Q: What does r2SCAN+rVV10 give for the reaction Si-CH3 + CH3OH → Si-OCH3 + CH4 of one molecule with one Si-CH3 bond in porous organosilicate glass (SiCOH) with two methyl groups to three Si (modelled as Si27C18O45H54) (at one 1.84 Å bond picked for a low transition state, with the attacked Si bonded to 3 O and 1 C, and the leaving C to 3 H and 1 Si at angles of 111°, 111° and 112° to the bond, with the molecule beside it, before it reacts) (remark: the glass is a bond-switching model)?
A: The internuclear distance r between the attacked silicon and the leaving carbon is 1.84 Å, the d(Si–O) between the attacked atom and the O from the molecule is 3.91 Å, the distance between the O of the molecule and the transferred H is 0.97 Å and the distance between the leaving C and the transferred H is 3.57 Å.